DFT results

single titanium adatom on rhodium (111) subjected to 3% in-plane biaxial compression
functional: PBEsol
nearest-neighbor Rh distance at the lowest-energy site: 2.29 Å
z_ad − z_top(clean) at the lowest-energy site: 1.77 Å
Bader charge at the preferred adsorption site: 1.16 e
absolute Hirshfeld spin moment of the adatom at its most stable site: 0.00 μ_B
hcp-site energy referenced to the fcc site: -0.162 eV